elementary step CH<sub>3</sub>CH<sub>2</sub>OH* → CH<sub>3</sub>CHOH* + H* on F-covered Ru(0001) with 11.8 preadsorbed F atoms per nm², 1.02 nm² cell | RPBE//rev-vdW-DF2 (remark: includes a transfer of charge that depends on the cell, and is probably overstated) | reverse activation barrier from the separately adsorbed products 2.33 eV
formation of 2 OH* from H<sub>2</sub>O<sub>2</sub>* on Mo(110) at a precoverage of 4.5 N(CH<sub>3</sub>)<sub>2</sub> nm⁻², 1.12 nm² cell | RPBE//rev-vdW-DF2 (remark: the layer rearranges into a higher form than its reference, and a lower one may exist; only an estimate, as no saddle converged) | reverse activation barrier from the separately adsorbed products 4.56 eV
the reaction SiH3Cl* → SiH2Cl* + H* on Si-terminated tetragonal MoSi2(112) precovered with 4.0 N(CH3)2 per nm², 1.24 nm² cell | RPBE//rev-vdW-DF2 | reverse activation barrier from the separately adsorbed products 1.29 eV | energy of the transition state relative to the gas-phase reactant 1.57 eV
H<sub>2</sub>(a) → 2 H(a) over Ir(211) predosed with O to 9.1 atoms/nm², 1.09 nm² cell | optB88-vdW//rev-vdW-DF2 (remark: the same calculation in rev-vdW-DF2 missed its lab check on clean surfaces' barriers; the layer rearranges into a lower form than its reference; the layer has a lower arrangement that the search missed; the search may have missed a lower arrangement of the layer; the saddle is mainly another motion than the bond's breaking) | reverse activation barrier from the separately adsorbed products 0.74 eV
SiHI<sub>3</sub>* scission to SiHI<sub>2</sub>* + I* over Ni-terminated δ-phase Ni<sub>2</sub>Si (100) (lattice axes b < a < c) carrying 2.9 preadsorbed PF<sub>3</sub> per nm², 1.05 nm² cell | RPBE//rev-vdW-DF2 (remark: the layer rearranges into a higher form than its reference, and a lower one may exist) | reverse activation barrier from the separately adsorbed products 1.17 eV | energy of the transition state relative to the gas-phase reactant 0.02 eV
reaction N2* → 2 N* on Si-terminated NbSi2(10-12) precovered with 5.9 N per nm², 1.53 nm² cell | RPBE//rev-vdW-DF2 (remark: the surface itself rearranges; the layer rearranges into a lower form than its reference; counts from the reactant's rearranged layer) | reverse activation barrier from the separately adsorbed products 1.79 eV
the reaction O3* → O2* + O* on Rh(111) precovered with 9.9 CO per nm², 1.01 nm² cell | r2SCAN+rVV10//rev-vdW-DF2 (remark: the same calculation in rev-vdW-DF2 missed its lab check on clean surfaces' barriers; the slab's lower magnetic state isn't used) | reverse activation barrier from the separately adsorbed products 2.15 eV | energy of the transition state relative to the gas-phase reactant -2.51 eV